Simulation summary

Formula	Symmetry	Functional	Electron occupation of the 2p subshell per nitrogen atom	VBM-referenced center of mass of the occupied N 2p partial DOS [eV]	Electron occupation of the 3p subshell per sulfur atom	VBM-referenced center of mass of the occupied S 3p partial DOS [eV]
C6H9N3O5S	Cc, No. 9	r²SCAN+rVV10	3.4	-6.27	1.6	-7.07